RPBE ΔSCF on r²SCAN+rVV10 geometries predicts that a surface Ti atom (bonded to 8 Si, and to I of the adsorbate; level with the adsorbate-free surface's top heavy atom; one of 4 alike) beside reacted SiI4 (split into Si (on Si and Ti) and 4 × I (on Ti)) on clean (001)-oriented C54 TiSi2 surface (at a coverage of 0.64/nm²) (remark: its lab check passed, but had no case like this; the thin slab distorts; the surface is metastable, as it has a lower form; other products may be lower) has a core-level Ti 2p3/2 binding-energy shift (relative to the substrate's own line) of 0.63 eV.

RPBE ΔSCF on r²SCAN+rVV10 geometries gives a surface Ti atom (bonded to 5 N, and to Cl of the adsorbate; 0.1 Å below the adsorbate-free surface's top heavy atom) beside the adsorbed product of the step AlMe2Cl → AlMeCl* + Me* on bare TiN(100) (coverage 0.86 per nm²) (remark: its lab check passed, but had no case like this; the program warned about the relaxation's electronic state; the product may have lower forms) a core-level Ti 2p3/2 binding-energy shift (relative to the substrate's own line) of 0.11 eV.

r²SCAN ΔSCF on r²SCAN+rVV10 geometries predicts that a surface Ti atom (bonded to 5 O, and to O of the adsorbate; 1.6 Å below the adsorbate-free surface's top heavy atom; Ti-O 1.85 to 2.04 Å, Ti-adsorbate O 2.01 Å) beside the adsorbed product of the step OH* + MeSO3H → O3SMe* + H2O on hydroxylated anatase TiO2(001), with 4.7 terminal OH per nm² (coverage 0.78 per nm²) (remark: its lab check passed, but had no case like this; the real surface's full reconstruction is left out; the product may have lower forms; less sure for a transition metal in a compound) has a core-level Ti 2p3/2 binding-energy shift (relative to the substrate's own line) of 0.14 eV, an initial-state part of the Ti 2p3/2 shift (relative to the substrate's own line) of 0.07 eV and a final-state (screening) part of the Ti 2p3/2 shift (relative to the substrate's own line) of 0.07 eV.